Calculated properties

When the reaction Al-O-H* + SiCl4 → Al-O-SiCl3* + HCl (next cycle's ligand exchange; following O-H* + AlMe3 → O-AlMe2* + CH4 and then O-AlMe2* + H2O → O-AlMe(OH)* + CH4 and then O-AlMe(OH)* + H2O → O-Al(OH)2* + CH4; the grafted Al is bonded to one O and one OH of the surface) on α-cristobalite SiO2(101) with 4.9 single silanols per nm² (1.63 nm² cell) is calculated with transition-state theory on HSE06-D3(BJ)//r²SCAN+rVV10 (remark: r2SCAN+rVV10 missed its lab check on barriers; a barrierless path may exist; the starting surface has a lower form), the log10 of the rate constant (s⁻¹) for reaction from the adsorbed state at 300 °C is 8.2 and the log10 of the rate constant (s⁻¹) for reaction from the adsorbed state at 400 °C is 8.7.